Q: What does r2SCAN+rVV10 give for a Si atom (in Cl4Si2; bonded to Cl and Si, and to 3 N of the surface) of reacted Si2Cl6 (split into Cl4Si2 (on N and Si) and 2 × Cl (on Si)) on clean β-Si3N4(0001) surface (coverage 0.67 per nm²) (remark: the surface is metastable, as it has a lower form; other products may be lower)?
A: The bond length d(Si-Cl) is 2.22 angstrom, the silicon–silicon bond length is 2.34 angstrom, the shortest Si–N bond length to the surface is 1.81 angstrom, the longest Si–N bond length to the surface is 2.05 angstrom and the height above the topmost non-hydrogen atom of the adsorbate-free surface is 0.3 angstrom.